DFT results

Al2 Ga1 Li3 O6 (space group Cm, monoclinic); r²SCAN; static dielectric constant κ 8.2
Ca1 Co2 P2 (space group P3₂21, trigonal), Rh_{Co} (site 2 of 2), 1/12 substitution; MACE-MPA-0 (machine-learned potential); substitution energy E_sub -0.27 eV
fluorite-type PtSn₂(311) surface, film thickness 3.9 Å; PBEsol; surface energy 0.99 J/m2
Ca1 Cu2 In1 (space group Pmma, orthorhombic), V_{Ca}⁰, 32-atom host supercell, chemical potentials taken from the elemental phases; PBEsol; defect formation energy 2.37 eV
Cu2 Mg1 O8 V2 (space group C2/m, monoclinic), Hf_{V}, 1/4 substitution; HSE06 (remark: not the ground state); net μ_spin per cell 3 μB; maximum atom-resolved spin moment 0.721 μB
Pd3 Rh1 Te6 (space group R3, rhombohedral); optB88-vdW; DOS near E_F (about ±0.4 eV) 0.551 states/eV per atom
Ni1 O8 Re2 (space group P3̄m1, trigonal), free-standing 2D crystal, 2 layers thick; LAK; magnetic moment per atom 0.18 μ_B/atom
CdZn2Se2Te (space group P3m1), (11-20) surface, 6.3 Å film; PBEsol; VBM depth below vacuum 5.53 eV
InSn2Te3 (space group P-3m1), (11-20) surface, 4.4 Å film; PBEsol; DOS near E_F (about ±0.2 eV) 0.411 states/eV per atom
Nb1 Ru6 Ti5 (space group Immm, orthorhombic); HSE06; DOS near E_F (about ±0.4 eV) 0.237 states/eV per atom
Al1 In5 P4 Sb2 (space group P1, triclinic), As_{P} (site 2 of 4), 1/8 substitution; r2SCAN+SOC; substitution energy E_sub -0.04 eV
Sb1 Sc2 (space group P4/nmm, tetragonal); r2SCAN+SOC; DOS near E_F (about ±0.2 eV) 0.851 states/eV per atom